Simulation summary

Task: estimate the r2SCAN+rVV10 result for the reaction Si-H* + Ge(OEt)4 → Si-Ge(OEt)3* + EtOH (ligand exchange on a hydrogen-ended surface) on H/Si(100)-(2×1) with one H at each end of every dimer (1.18 nm² supercell) (remark: crowded by its periodic images).
Answer: ZPE contribution to E_a (from the adsorbed state) -0.01 eV and zero-point energy of the transition state relative to that of the isolated reactants -0.01 eV

Q: What does r2SCAN+rVV10 give for the reaction O-H* + WF6 → O-WF5* + HF (first ligand exchange) on hydroxylated β-Ga2O3(010), with 5.8 terminal OH and 5.8 bridging OH per nm² (1.37 nm² cell) (remark: a more strongly bound state lies off this path)?
A: The ZPE(TS) − ZPE(adsorbed state) is -0.09 eV and the change in the pre-reaction adsorption energy on including ZPE is 0.04 eV.

Task: estimate the r2SCAN+rVV10 result for the reaction Zn-O-H* + ZrCl4 → Zn-O-ZrCl3* + HCl (next cycle's ligand exchange; following O-H* + ZnMe2 → O-ZnMe* + CH4 and then O-ZnMe* + H2O → O-Zn(OH)* + CH4; the grafted Zn is bonded to one O and one OH of the surface) on α-cristobalite SiO2(101) surface with 4.9 single silanol groups/nm² (1.63 nm² supercell).
Answer: ZPE contribution to E_a (from the adsorbed state) -0.13 eV, zero-point energy of the transition state relative to that of the isolated reactants -0.11 eV, vibrational zero-point contribution to the adsorption energy ΔE_ads in the pre-reaction complex 0.02 eV and reaction zero-point energy change ΔZPE (infinitely separated reactants to infinitely separated products) -0.12 eV

Q: What does r2SCAN+rVV10 give for the etch step (*Ge)2(*GeH)GeF + HF(g) → (*Ge)2GeF2 + *GeH2 (HF breaking the Ge-Ge dimer bond) on (2×1)-reconstructed Ge(100) surface with each dimer atom capped by a single H (1.28 nm² surface cell)?
A: The zero-point vibrational energy (ZPVE) correction to the barrier height from the adsorbed state is -0.07 eV.

Task: estimate the r2SCAN+rVV10 result for the reaction O-H* + O-W(NtBu)2(NMe2)* → (O)2W(NtBu)2* + HNMe2 (later ligand exchange; following O-H* + W(NtBu)2(NMe2)2 → O-W(NtBu)2(NMe2)* + HNMe2; the grafted W is bonded to one O and two OH of the surface) on hydroxylated α-Al2O3(0001) slab carrying 15.3 bridging OH groups per square nanometre (1.37 nm² supercell).
Answer: zero-point correction to the activation barrier -0.11 eV

Q: What does r2SCAN+rVV10 give for the etch step (*N)2(*NH)TiF + HF(g) + H2O(g) → (*N)2TiF2···*NH2 + H2O(g) (HF adding across the Ti-N back bond (to *NH), with H2O as the proton's relay; Ti in place of the reacting Si atom) on NH2/NH-terminated β-Si3N4(0001) (6.0 NH2/nm², 6.0 NH/nm²) (1.50 nm² surface cell)?
A: The zero-point vibrational energy (ZPVE) correction to the barrier height from the adsorbed state is -0.07 eV and the change in zero-point energy on co-adsorption of the two molecules before they react is 0.16 eV.

Q: What does r2SCAN+rVV10 give for the reaction CH3* + H* → CH2* + H2(g) (elimination from an adsorbed fragment; the group's H leaves with the other site's H, and its C atom bonds to that site) at two bonded surface atoms (In-CH3 and N-H) on otherwise clean InN(10-10) surface (1.61 nm² surface cell) (remark: other bonds change too)?
A: The zero-point correction to the activation barrier is -0.04 eV and the change in zero-point energy on reaction to the separated products is -0.27 eV.

Task: estimate the r2SCAN+rVV10 result for the reaction AsH3(g) + Cl* → AsH2* + HCl(g) (exchange with a surface group; the molecule's H atom bonds to the surface group's Cl atom, and the rest of the molecule stays on the surface) at a surface Ga atom on otherwise clean GaAs(110) surface (neighbouring As atom carrying H, lateral cell area 1.35 nm²).
Answer: ZPE(TS) − ZPE(adsorbed state) -0.06 eV, ΔZPE of the transition state relative to the separated reactants 0.00 eV, change in the pre-reaction adsorption energy on including ZPE 0.06 eV and change in the reaction energy on including ZPE, for separated reactants going to separated products -0.02 eV